Computed values

ScAgZn4 [P63mc, no. 186]
functional: vdW-DF2
remark: doubtful
alloy formation enthalpy from the P63/mmc parent compounds ScZn2 and AgZn2: -18.53 meV/atom